Computed values

La-site Y in Al₃LaO₆ (C2/c) (1 of 4 replaced) was studied in AM05 (remark: doubtful: it includes the strain energy of another functional's geometry), where its ΔE_sub equals 0.10 eV.
Within SevenNet-0 (machine-learned potential), Cd substituting for In (next to 4 As) in In3Ga4P3As4 (R3m) (1 in 9) is found to have a ΔE_sub of 0.26 eV.
Within SevenNet-0 (machine-learned potential), Ga substituting for Cu (site 1 of 2) in Cu3PSe4 (Pmn21) (1 in 12) is found to have a ΔE_sub of -0.42 eV.
Hf substituting for Y in YPdGe2 (P21/m) (1 in 8) was studied in r2SCAN, where its ΔE_sub equals 1.84 eV.